Ce2O2Cl5 (Cmmm); PBEsol; electronic density of states near the Fermi level (within about 0.2 eV) 0.701 states/eV per atom
Sn<sub>3</sub>S<sub>4</sub>Te<sub>2</sub> (P-3m1, #164), lattice parameters set to Ti<sub>3</sub>S<sub>4</sub>Te<sub>2</sub> values; optB88-vdW; electronic density of states near the Fermi level (within about 0.2 eV) 0.401 states/eV per atom
Ag-Al compound Ag<sub>7</sub>Al (Fm-3m, #225); WC; electronic density of states near the Fermi level (within about 0.2 eV) 0.211 states/eV per atom
Ta<sub>2</sub>MoGe<sub>2</sub>Si<sub>4</sub> (C2, #5); mBEEF; electronic density of states near the Fermi level (within about 0.2 eV) 0.307 states/eV per atom
Nb-Cu compound Nb<sub>2</sub>Cu<sub>3</sub> (P4/nmm, #129); PBEsol; electronic density of states near the Fermi level (within about 0.2 eV) 0.820 states/eV per atom
Ti-Mn-Fe-Pt compound TiMnFePt (Pmmm, #47), uniaxial ε_[001] = +2.4%, ε<sub>⊥</sub> = 0; AM05; electronic density of states near the Fermi level (within about 0.2 eV) 0.697 states/eV per atom; avg. Fermi velocity v<sub>F</sub> 2.689 10⁵ m/s; spin polarization near the Fermi level -35.53 %; maximum local spin moment 3.055 Bohr magnetons
Ni-Au-Sn compound Ni<sub>2</sub>AuSn<sub>4</sub> (R-3m, #166), pressure: 8 GPa; r²SCAN; electronic density of states near the Fermi level (within about 0.2 eV) 0.298 states/eV per atom
Au-Sn compound Au<sub>3</sub>Sn (Fm-3m, #225); TM; electronic density of states near the Fermi level (within about 0.2 eV) 0.257 states/eV per atom; avg. Fermi velocity v<sub>F</sub> 9.295 10⁵ m/s